First-principles data

DFT (r2SCAN) gives Au₁₂Re₃Ta₈W (Pm) a mean atomic volume of 17 A^3/atom.
r²SCAN+rVV10 predicts that As₄CdGa₂Sn (I-4) has a mean atomic volume of 25 A^3/atom.